Simulation summary

## Mo4S5SeTe2 [#156], at 2 GPa
r2SCAN+D3(BJ) results
lattice constant a: 3.255 Å
lattice constant c: 24.99 Å
density: 6.362 g/cm³
mean distance to the nearest neighbour: 2.463 Å

## ordered In0.25Ga0.75As [#38], +4.5% biaxial strain in the (001) plane
GFN1-xTB (tight binding) results
energy relative to the unstrained cell: 20.69 meV/atom
mean in-plane stress, positive in tension: 2.870 GPa

## cubic Cs2SnBr6
HSEsol results
calculated band gap: 2.31 eV

## Gd3Ag4Si6 [I4/mmm]
PBE+U results
volume: 19.5 Å³ per atom